amorphous InGaZnO4 (cooled at 270 K/ps), Ga atom (bonded to 4 O at 1.80 to 1.91 Å) (the higher in coupling of 2 such), defect-free, quenched sample 7
functional: HSE06 on r2SCAN geometries
remark: such values missed their lab check; a learned potential made the glass
C_Q (e²qQ/h) of ⁷¹Ga: 25.1 MHz